DFT results

According to r2SCAN meta-GGA, vacancy-assisted antimony migration in Ti [#194] (on Ti's site, paired with a vacancy of Ti) has a magnetic moment of Sb (in the lowest state) of 0 μB, a relaxation volume (in the lowest state) of -2.5 Å³ and a shortest Sb-Ti distance (in the lowest state) of 2.87 Å.